First-principles data

N in place of O with additional H near the interface of amorphous SiO2 atop amorphous InGaZnO4 in model 2, 1.8 Å deep in a-SiO2, measured from interface 1 by HSE06 hybrid DFT (remark: one site in one model; the passivant doesn't stay bonded at the defect; this method missed its lab check) -> isotropic 14N hyperfine parameter at the most spin-polarized atom in charge state +1 27.3 MHz